Calculated properties

DFT (r2SCAN) predicts that YAlTe3 (Pnma, no. 62) has a minimum matching area on 4H-SiC(0001) within 2% lattice mismatch of 148 Å² and an ε_misfit on 4H-SiC(0001) (best simple lattice match) of 24.2 %.
DFT (r2SCAN) predicts that ordered Mg0.75Zn0.25Te (P-43m, no. 215) has a minimum matching area on 4H-SiC(0001) within 2% lattice mismatch of 205 Å² and an ε_misfit on 4H-SiC(0001) (best simple lattice match) of 16.4 %.